Crystal; Space group; System; Method; Remark; Result
monoclinic HfO2; -; W on the Hf site, ground-state structure at each charge state q; r2SCAN; not checked against measurements; "(2+/+) level relative to the valence band maximum 2.22 eV; pressure coefficient of the (+2/+1) charge transition level with respect to the valence band edge 7 meV/GPa; pressure coefficient of EC − ε(+2/+1) -1 meV/GPa"
MoS2 (2H, freestanding monolayer, 2% biaxial compression) with Mo in place of one S atom; -; -; r²SCAN+rVV10 with spin–orbit coupling; such values missed their lab check; "(+/0) level relative to the valence band maximum 0.43 eV; (+/0) level's depth below the conduction band minimum 1.49 eV; ε(+1/0) − E_vac -5.60 eV; (0/−) level relative to the valence band maximum 1.42 eV; (0/−) level's depth below the conduction band minimum 0.51 eV; ε(0/-1) − E_vac -4.61 eV"
beta-Si3N4; P63/m; interstitial Au; r²SCAN with HSE06 band edges; "a lower state may be missing; spin-orbit coupling matters here, and is left out; less sure for a partly filled d or f shell; a charge may not be stable; the host's gap may be too narrow"; "(+/0) level relative to the valence band maximum 3.19 eV; (+/0) level's depth below the conduction band minimum 2.58 eV; (0/−) level relative to the valence band maximum 3.39 eV; (0/−) level's depth below the conduction band minimum 2.37 eV"
4H-SiC; -; Nb on the Si site, quasi-cubic Si site, spin moment 1 μB in charge state 0 and 2 μB in charge state -1; HISS; this method missed its lab check; "(0/−) level relative to the valence band maximum 3.13 eV; (0/−) level's depth below the conduction band minimum 0.55 eV"
O2 on N's site in free-standing monolayer h-BN; -; -; rev-vdW-DF2; such values missed their lab check; "(+/0) level relative to the valence band maximum -0.27 eV; ε(+1/0) − E_vac -6.25 eV; (0/−) level relative to the valence band maximum 1.48 eV; ε(0/-1) − E_vac -4.49 eV"
α-quartz SiO2; P3221; interstitial B, in its lowest form at each charge; r2SCAN; not checked against measurements; "(+/−) level relative to the valence band maximum 3.85 eV; pressure coefficient of the (+1/-1) charge transition level with respect to the valence band edge 32 meV/GPa; pressure coefficient of EC − ε(+1/-1) 61 meV/GPa"
InGaZnO4; P2/m; interstitial O, with its cations ordered, in its lowest form at each charge; r2SCAN; not checked against measurements; "(0/2−) level relative to the valence band maximum 1.71 eV; pressure coefficient of the (0/-2) charge transition level with respect to the valence band edge -16 meV/GPa; pressure coefficient of EC − ε(0/-2) 35 meV/GPa"